Within vdW-DF3-opt1, a neutral N vacancy (site 3 of 3) in Ga4N3As [Pm] (32-atom cell, from the pure elements) (remark: doubtful: it includes the strain energy of another functional's geometry) is found to have an E_f of 1.79 eV.